Calculated properties

crystal & symmetry & case & method & result \\
\hline
sinoite (Si2N2O) & - & +1.6% biaxial strain in the (100) plane & PET-MAD-S 1.6 (machine-learned potential) & energy difference ΔE with respect to the unstrained lattice 5.432 meV/atom; half-trace of the in-plane stress tensor (compression negative) 4.639 GPa \\
Ti2TaMo3 & Cmmm & +2% uniaxial strain along [100], other dimensions held & PET-OMAD-S (machine-learned potential) & energy difference ΔE with respect to the unstrained lattice 4.014 meV/atom; longitudinal stress in uniaxial tension (+) or compression (−) 4.043 GPa \\